| formula | symmetry | case | method | density of states within about 0.4 eV of the Fermi level [states/eV per atom] |
|---|---|---|---|---|
| Cu₂Al₃ | P3̄m1 | - | GGA-PBE | 0.279 |
| Co3PtGeSi3 | R3 | neutral Co-on-Pt antisite, 32-atom cell | GGA-PBE | 0.394 |